Calculated properties

Formula & Space group & Method & Result \\
\hline
YGeTe$_{4}$ & Cmc2$_{1}$ & r²SCAN+rVV10 & electrons per atom (filled shells, Te 5p) 4.2; band centre from the Fermi level (filled shells, Te 5p) -2.23 eV \\
Sr$_{6}$SnO$_{8}$ & Fm-3m & r2SCAN & electrons per atom (filled shells, Sn 5s) 0.8; band centre from the valence band top (filled shells, Sn 5s) -5.11 eV; electrons per atom (filled shells, Sn 5p) 1.0; band centre from the valence band top (filled shells, Sn 5p) -2.58 eV; electrons per atom (filled shells, O 2p) 5.3; band centre from the valence band top (filled shells, O 2p) -0.91 eV \\
Ca$_{3}$CoIn$_{3}$Sn$_{2}$ & P-62m & r2SCAN & electrons per atom (filled shells, Co 3d) 7.9; band centre from the Fermi level (filled shells, Co 3d) -1.42 eV; electrons per atom (filled shells, In 5s) 1.3; band centre from the Fermi level (filled shells, In 5s) -5.42 eV; electrons per atom (filled shells, In 5p) 2.3; band centre from the Fermi level (filled shells, In 5p) -2.64 eV \\
SrPd$_{2}$ & P6$_{3}$/mmc & r2SCAN & electrons per atom (filled shells, Pd 4d) 9.5; band centre from the Fermi level (filled shells, Pd 4d) -2.59 eV \\